Calculated properties

With r2SCAN meta-GGA, we obtain for P solute at the CSL-matched Rh(111)‖Ti(0001) interface (substituting on the most compressed Rh site, one solute atom per 1.00 nm², matched at 16:13 surface cells, rotated by 13.9°, Ti strained by 1.6% and 1.6%) (remark: not checked against measurements; an idealized interface, with no sites tried inside the Ti) a segregation energy from a substitutional site in bulk Rh (negative if bound) of -0.23 eV.